DFT results

We ran r2SCAN+rVV10 on the reaction Mg-O + NH3 → Mg-NH2 + H-O of one molecule with one Mg-O bond in amorphous MgSiO3 (at one 1.97 Å bond picked for a low transition state, with the attacked Mg bonded to 4 O, and the leaving O to 1 Si and 2 Mg at angles of 91° and 141° to the bond, in the product) (remark: a learned potential made the glass; other bonds change too; the attacked bond doesn't fully break) and found that its net Bader charge of the magnesium atom under attack is 1.67 e, its Bader charge on the leaving O atom is -1.50 e, its Bader charge q of the N from the incoming molecule is -1.59 e and its partial charge (Bader) on the transferred H is 0.67 e.